Calculated properties

Crystal & Space group & System & Functional & Remark & Surface formation energy [J/m²] \\
\hline
Ca4Lu2Mn3Al9 & No. 5 & (100) face & DFT-r2SCAN & - & 1.18 \\
Li2NiMo3N6 & No. 182 & (10-12) face & DFT-r2SCAN & - & 1.80 \\
Cu2HgSiTe2S2 & C2 & (100) surface & DFT-r2SCAN & - & 0.26 \\
ZnGe(NH3)2(S4)S2 & No. 24 & (011) face & DFT-r2SCAN & perhaps lowered by a distortion & 0.25 \\
MnFe & No. 74 & (110) face & DFT-r2SCAN & - & 2.40 \\
Fe2AlGe & No. 139 & (112) face & DFT-r2SCAN & - & 0.98 \\
LiSiBO4 & No. 7 & (103) face & DFT-r2SCAN & - & 1.05 \\
ZnInSbTe & No. 160 & (01-15) face & r2SCAN+rVV10 & may be polar & 0.62 \\
Zn2SnSbAsTe & No. 156 & (01-13) face & r2SCAN+rVV10 & - & 0.55 \\
chalcopyrite copper thiogallate & No. 122 & (110) face & DFT-r2SCAN & - & 0.54 \\
NaBiTc2O6 & Pmn21 & (011) surface & r2SCAN+rVV10 & - & 1.23 \\
Y2CoN2 & No. 139 & (001) face & DFT-PBEsol & - & 1.58 \\
MnPdGa4 & No. 139 & (110) face & DFT-r2SCAN & perhaps lowered by a distortion & 0.89 \\
Pd14InTe & No. 123 & (001) face & DFT-r2SCAN & - & 1.46 \\
Be2Nb2O7 & No. 2 & (103) face & DFT-PBEsol & - & 0.83 \\
zinc orthosilicate-III & No. 62 & (100) face & DFT-r2SCAN & - & 0.96 \\
Mn4Rh3Pt & No. 166 & (0001) face & DFT-r2SCAN & - & 2.35 \\
CdAlSbSe & No. 9 & (221) face & r2SCAN+rVV10 & - & 0.60 \\
Be2SiC2 & No. 186 & (0001) face & DFT-r2SCAN & may be polar & 2.65 \\
SmCoSi2 & No. 63 & (001) face, no spin & DFT-r2SCAN & - & 1.55 \\
CaRu2Ge2 & No. 139 & (001) face & DFT-r2SCAN & - & 1.10 \\
Li2Sc3AsS4 & No. 166 & (01-18) face & DFT-r2SCAN & - & 0.63 \\
Lu2Ni9Al & No. 65 & (011) face & DFT-r2SCAN & - & 2.23 \\
Pa2ZnSi2 & No. 127 & (201) face & DFT-r2SCAN & - & 1.53 \\
Ba6Bi2O11 & No. 1 & (101) face & DFT-r2SCAN & - & 0.78 \\
LaYCo2Ru2 & No. 115 & (101) face & DFT-PBEsol & - & 1.62 \\
ZrNb3Mn4Si4 & No. 6 & (101) face & DFT-r2SCAN & - & 2.44 \\
IrO(OH) & No. 31 & (110) face & r2SCAN+rVV10 & - & 1.92 \\
Mn2Fe3Ge & No. 194 & (10-12) face & DFT-r2SCAN & - & 1.76 \\
Cs2HgSn & No. 63 & (110) face & DFT-r2SCAN & - & 0.22 \\
Au4ZnGa7 & No. 215 & (111) face & DFT-r2SCAN & - & 0.77 \\
Ca2AuRuO6 & No. 74 & (001) face & DFT-r2SCAN & - & 1.32 \\